Simulation summary

Ru2InP (space group No. 59) | r²SCAN | 11 component of the elastic stiffness tensor in Voigt notation: 223 GPa | 12 component of the elastic stiffness tensor in Voigt notation: 118 GPa | 13 component of the elastic stiffness tensor in Voigt notation: 119 GPa | 22 component of the elastic stiffness tensor in Voigt notation: 357 GPa | 23 component of the elastic stiffness tensor in Voigt notation: 101 GPa | 33 component of the elastic stiffness tensor in Voigt notation: 290 GPa
KFeUS3 (space group Cmcm) | r²SCAN | 11 component of the elastic stiffness tensor in Voigt notation: 86.7 GPa | 12 component of the elastic stiffness tensor in Voigt notation: 17.0 GPa | 13 component of the elastic stiffness tensor in Voigt notation: 6.9 GPa | 22 component of the elastic stiffness tensor in Voigt notation: 40.4 GPa | 23 component of the elastic stiffness tensor in Voigt notation: 13.7 GPa | 33 component of the elastic stiffness tensor in Voigt notation: 94.5 GPa
Ti2NiSi2 (space group No. 12) | r²SCAN | 44 component of the elastic stiffness tensor in Voigt notation: 102 GPa | 55 component of the elastic stiffness tensor in Voigt notation: 102 GPa | 66 component of the elastic stiffness tensor in Voigt notation: 101 GPa | 15 component of the elastic stiffness tensor in Voigt notation: 13.5 GPa | 25 component of the elastic stiffness tensor in Voigt notation: 6.0 GPa | 35 component of the elastic stiffness tensor in Voigt notation: -1.3 GPa
Ti5Ga3S (space group P63/mcm) | r²SCAN | 11 component of the elastic stiffness tensor in Voigt notation: 270 GPa | 12 component of the elastic stiffness tensor in Voigt notation: 74.5 GPa | 13 component of the elastic stiffness tensor in Voigt notation: 61.0 GPa | 33 component of the elastic stiffness tensor in Voigt notation: 235 GPa | 44 component of the elastic stiffness tensor in Voigt notation: 87.4 GPa
Bi2Se3 (space group P21/m) | r²SCAN+rVV10 | 46 component of the elastic stiffness tensor in Voigt notation: 1.4 GPa
C3H5BrCuN3S (space group No. 14) | r²SCAN+rVV10 | 44 component of the elastic stiffness tensor in Voigt notation: 4.3 GPa | 55 component of the elastic stiffness tensor in Voigt notation: 8.0 GPa | 66 component of the elastic stiffness tensor in Voigt notation: 11.2 GPa | 15 component of the elastic stiffness tensor in Voigt notation: -0.8 GPa | 25 component of the elastic stiffness tensor in Voigt notation: 0.3 GPa | 35 component of the elastic stiffness tensor in Voigt notation: -7.6 GPa
ordered Hf0.75Zr0.25As (space group No. 156) | r²SCAN | 11 component of the elastic stiffness tensor in Voigt notation: 191 GPa | 12 component of the elastic stiffness tensor in Voigt notation: 93.5 GPa | 13 component of the elastic stiffness tensor in Voigt notation: 102 GPa | 33 component of the elastic stiffness tensor in Voigt notation: 222 GPa | 44 component of the elastic stiffness tensor in Voigt notation: 120 GPa | 14 component of the elastic stiffness tensor in Voigt notation: 0.0 GPa
Ag4S2F3 (space group No. 15) | r²SCAN | 11 component of the elastic stiffness tensor in Voigt notation: 101 GPa | 12 component of the elastic stiffness tensor in Voigt notation: 54.0 GPa | 13 component of the elastic stiffness tensor in Voigt notation: 72.5 GPa | 22 component of the elastic stiffness tensor in Voigt notation: 62.3 GPa | 23 component of the elastic stiffness tensor in Voigt notation: 60.0 GPa | 33 component of the elastic stiffness tensor in Voigt notation: 97.3 GPa